Q: What does PBE0-D3(BJ)/SMD//B3LYP-D4 give for Si-O cleavage by aqueous acetic acid in a Si(OH)₃-OSiH₃ cluster representing SiO₂ (3 further explicit waters, etchant at 1 mol/L, associative path) (remark: this method missed its lab check)?
A: The activation free energy at 25 °C (largest rise from the reactants or any earlier minimum) is 79.9 kJ mol⁻¹ and the log10 k (Eyring, per bond, k in s⁻¹, 25 °C, 1 M etchant) is -1.2.

Q: What does ωB97M-V/SMD//B3LYP-D4 give for F⁻ attack on a SiH(SiH₃)₂-GeH₃ cluster representing SiGe with Si–Ge bond rupture in aqueous medium (3 further explicit waters, etchant at 1 mol/L, an alternative to the lowest path found, direct path with no adduct) (remark: this method missed its lab check; ωB97M-V's barriers for Ge and SiGe are far above those from measured etch rates)?
A: The activation free energy at 25 °C (largest rise from the reactants or any earlier minimum) is 93.1 kJ mol⁻¹.

Task: estimate the LC-ωPBE-D3(BJ)/SMD//B3LYP-D4 result for Ge–H bond cleavage by F⁻ in the germanium cluster model GeH(GeH₃)F–H in aqueous solution (3 further explicit waters, etchant at 1 mol/L, associative path) (remark: this method missed its lab check; a lower path may exist; ωB97M-V's barriers for Ge and SiGe are far above those from measured etch rates).
Answer: activation free energy at 25 °C (largest rise from the reactants or any earlier minimum) 171.0 kJ mol⁻¹ and log10 k (Eyring, per bond, k in s⁻¹, 25 °C, 1 M etchant) -17.2

Q: What does PBE0-D3(BJ)/SMD//B3LYP-D4 give for the rupture of the Si–N linkage upon HF₂⁻ attack on SiF₃–NHSi(OH)₃ (a molecular model of silicon nitride) in aqueous media (3 further explicit waters, etchant at 1 mol/L, associative path) (remark: this method missed its lab check; ωB97M-V's Si-N barriers are far below those from measured etch rates)?
A: The activation free energy at 25 °C (largest rise from the reactants or any earlier minimum) is 22.4 kJ mol⁻¹ and the log10 k (Eyring, per bond, k in s⁻¹, 25 °C, 1 M etchant) is 8.9.